Compound & Symmetry & System & Method & Surface energy [J/m²] \\
\hline
(001)-oriented La$_3$YSi$_4$O$_{13}$ surface & P-1 & - & r2SCAN meta-GGA & 0.83 \\
TaW3B4 & Cm & (11-2) surface & r2SCAN meta-GGA & 2.77 \\